{"formula": "La4Ir6O19", "sg": "#197", "xc": "r2SCAN", "per-atom electron population of the occupied La(5d) states": 1.0, "centroid of the occupied La 5d PDOS (E_VBM = 0) [eV]": -4.15, "per-atom electron population of the occupied La(4f) states": 0.2, "centroid of the occupied La 4f PDOS (E_VBM = 0) [eV]": -3.04, "per-atom electron population of the occupied Ir(5d) states": 6.6, "centroid of the occupied Ir 5d PDOS (E_VBM = 0) [eV]": -4.09}
{"formula": "YNi4Au", "sg": "F-43m", "xc": "r2SCAN", "per-atom electron population of the occupied Y(4d) states": 2.5, "E_F-referenced center of mass of the occupied Y 4d partial DOS [eV]": -2.71, "per-atom electron population of the occupied Ni(3d) states": 8.9, "E_F-referenced center of mass of the occupied Ni 3d partial DOS [eV]": -1.58, "per-atom electron population of the occupied Au(5d) states": 9.6, "E_F-referenced center of mass of the occupied Au 5d partial DOS [eV]": -4.66}
{"formula": "FeHC5O4", "sg": "#12", "xc": "r2SCAN", "per-atom electron population of the occupied Fe(3d) states": 6.1, "E_F-referenced center of mass of the occupied Fe 3d partial DOS [eV]": -3.58, "per-atom electron population of the occupied H(1s) states": 0.6, "E_F-referenced center of mass of the occupied H 1s partial DOS [eV]": -7.47, "per-atom electron population of the occupied C(2p) states": 2.2, "E_F-referenced center of mass of the occupied C 2p partial DOS [eV]": -7.06}
{"formula": "Y2Ni2Pt5Cu", "sg": "P4/mbm", "xc": "r2SCAN", "per-atom electron population of the occupied Y(4d) states": 2.1, "E_F-referenced center of mass of the occupied Y 4d partial DOS [eV]": -3.37, "per-atom electron population of the occupied Ni(3d) states": 8.8, "E_F-referenced center of mass of the occupied Ni 3d partial DOS [eV]": -1.91, "per-atom electron population of the occupied Pt(5d) states": 9.0, "E_F-referenced center of mass of the occupied Pt 5d partial DOS [eV]": -3.44}
{"formula": "K2U3N6", "sg": "#12", "xc": "r2SCAN", "per-atom electron population of the occupied N(2p) states": 3.8, "centroid of the occupied N 2p PDOS (E_VBM = 0) [eV]": -2.88}
{"formula": "RaPb(SO4)2", "sg": "Pmc21", "xc": "r2SCAN", "per-atom electron population of the occupied Pb(6s) states": 2.0, "centroid of the occupied Pb 6s PDOS (E_VBM = 0) [eV]": -4.83, "per-atom electron population of the occupied Pb(6p) states": 0.8, "centroid of the occupied Pb 6p PDOS (E_VBM = 0) [eV]": -3.81, "per-atom electron population of the occupied S(3p) states": 1.2, "centroid of the occupied S 3p PDOS (E_VBM = 0) [eV]": -5.73}
{"formula": "LuCu5", "sg": "#216", "xc": "r2SCAN", "per-atom electron population of the occupied Lu(5d) states": 2.6, "E_F-referenced center of mass of the occupied Lu 5d partial DOS [eV]": -2.90, "per-atom electron population of the occupied Lu(4f) states": 14, "E_F-referenced center of mass of the occupied Lu 4f partial DOS [eV]": -4.72, "per-atom electron population of the occupied Cu(3d) states": 9.7, "E_F-referenced center of mass of the occupied Cu 3d partial DOS [eV]": -3.16}
{"formula": "CmCr2B6", "sg": "#71", "xc": "r2SCAN", "per-atom electron population of the occupied B(2p) states": 2.4, "E_F-referenced center of mass of the occupied B 2p partial DOS [eV]": -5.13}
{"formula": "Zr3Ni4As4", "sg": "#121", "xc": "r2SCAN", "per-atom electron population of the occupied Zr(4d) states": 3.1, "centroid of the occupied Zr 4d PDOS (E_VBM = 0) [eV]": -2.75, "per-atom electron population of the occupied Ni(3d) states": 8.9, "centroid of the occupied Ni 3d PDOS (E_VBM = 0) [eV]": -2.06, "per-atom electron population of the occupied As(4s) states": 1.6, "centroid of the occupied As 4s PDOS (E_VBM = 0) [eV]": -11.38}
{"formula": "AuBr2Cl", "sg": "P21/c", "xc": "r2SCAN+rVV10", "per-atom electron population of the occupied Au(5d) states": 9.1, "centroid of the occupied Au 5d PDOS (E_VBM = 0) [eV]": -3.93, "per-atom electron population of the occupied Br(4p) states": 5.2, "centroid of the occupied Br 4p PDOS (E_VBM = 0) [eV]": -2.05, "per-atom electron population of the occupied Cl(3p) states": 5.4, "centroid of the occupied Cl 3p PDOS (E_VBM = 0) [eV]": -1.81}
{"formula": "Sr2CuAu3Zn4", "sg": "#115", "xc": "r2SCAN", "per-atom electron population of the occupied Cu(3d) states": 9.9, "E_F-referenced center of mass of the occupied Cu 3d partial DOS [eV]": -2.87, "per-atom electron population of the occupied Au(5d) states": 9.8, "E_F-referenced center of mass of the occupied Au 5d partial DOS [eV]": -4.92, "per-atom electron population of the occupied Zn(3d) states": 10, "E_F-referenced center of mass of the occupied Zn 3d partial DOS [eV]": -7.49}
{"formula": "Rb2ReI2Br4", "sg": "#87", "xc": "r2SCAN+rVV10", "per-atom electron population of the occupied Br(4p) states": 5.4, "centroid of the occupied Br 4p PDOS (E_VBM = 0) [eV]": -2.24}
{"formula": "Cu2Au2Si", "sg": "#42", "xc": "r2SCAN", "per-atom electron population of the occupied Cu(3d) states": 9.8, "E_F-referenced center of mass of the occupied Cu 3d partial DOS [eV]": -2.99, "per-atom electron population of the occupied Au(5d) states": 9.7, "E_F-referenced center of mass of the occupied Au 5d partial DOS [eV]": -5.06, "per-atom electron population of the occupied Si(3p) states": 3.5, "E_F-referenced center of mass of the occupied Si 3p partial DOS [eV]": -4.27}
{"formula": "BaLaPt2Sb2", "sg": "#164", "xc": "r2SCAN+rVV10", "per-atom electron population of the occupied Pt(5d) states": 9.2, "E_F-referenced center of mass of the occupied Pt 5d partial DOS [eV]": -2.91, "per-atom electron population of the occupied Sb(5s) states": 1.6, "E_F-referenced center of mass of the occupied Sb 5s partial DOS [eV]": -9.46, "per-atom electron population of the occupied Sb(5p) states": 3.9, "E_F-referenced center of mass of the occupied Sb 5p partial DOS [eV]": -2.67}
{"formula": "ordered Hg0.5Cd0.5I2", "sg": "#115", "xc": "r2SCAN+rVV10", "per-atom electron population of the occupied Hg(5d) states": 10, "centroid of the occupied Hg 5d PDOS (E_VBM = 0) [eV]": -6.18, "per-atom electron population of the occupied Cd(4d) states": 10, "centroid of the occupied Cd 4d PDOS (E_VBM = 0) [eV]": -7.98, "per-atom electron population of the occupied I(5p) states": 5.5, "centroid of the occupied I 5p PDOS (E_VBM = 0) [eV]": -1.59}
{"formula": "Ce3Sn5", "sg": "#63", "xc": "r2SCAN", "per-atom electron population of the occupied Ce(5d) states": 2.2, "E_F-referenced center of mass of the occupied Ce 5d partial DOS [eV]": -2.41, "per-atom electron population of the occupied Ce(4f) states": 1.2, "E_F-referenced center of mass of the occupied Ce 4f partial DOS [eV]": -0.53, "per-atom electron population of the occupied Sn(5s) states": 1.4, "E_F-referenced center of mass of the occupied Sn 5s partial DOS [eV]": -7.49}